Computed values

According to GGA-PBEsol, CoFe3Ni8 (P2/m) has a density of states within about 0.4 eV of the Fermi level of 0.838 states/eV per atom, a spin polarisation near the Fermi level of -55.53 % and a largest spin moment on one atom of 2.894 μB.